Computed values

formula, space group, case, theory, mean density of states in a window of roughly ±0.2 eV centred on E_F [states/eV per atom]
Nb4Mo, I4/m, -, GGA-PBEsol, 1.118
(100) ZrNbSb surface, Pnma, 14.7 Å thick film, GGA-PBEsol, 0.693
NiZn2Al6, P-62m, -, HSE, 0.230
(10-10) Mg2Si surface, P-62m, 12.2 Å thick film, rev-vdW-DF2, 0.262